1. WMo (Ama2), +1.6% equibiaxial strain in (010): TPSS density of states within about 0.2 eV of the Fermi energy 0.427 states/eV per atom
2. Li3FeO3 (Pnma): PBE+U net spin moment 0.0 μB per atom
3. SnZrO3 (P4mm): SevenNet-l3i5 (machine-learned potential) lowest zone-center optical phonon frequency (negative if imaginary) -121.9 cm⁻¹
4. Sb (elemental antimony), sheet, biaxially strained in plane by +2%: PBEsol avg. NN distance rNN 2.825 Å, thickness t measured between outermost atomic centres 2.790 Å, shortest Sb nearest-neighbour distance 2.825 Å, distance from Sb to its farthest first-shell neighbor 2.938 Å
5. Sr2ZrSnO6 (C2/m), +0.75% equibiaxial strain in (001): PBE (remark: doubtful) directionally averaged hole effective mass (harmonic mean) 2.165 m₀
6. Pb5S3Te2 (R-3m): PBE volume 30 Å³/atom
7. LiIrIn2 (Fm-3m): PBEsol density of states within about 0.2 eV of the Fermi energy 0.361 states/eV per atom, average Fermi velocity 8.999 10⁵ m/s, GH 43.85 GPa, aggregate Young's modulus Y (VRH) 117.2 GPa, second-order elastic constant C11 144.3 GPa, second-order elastic constant C12 107.8 GPa
8. Sc3InN4 (Cmmm): LDA volume 11 Å³/atom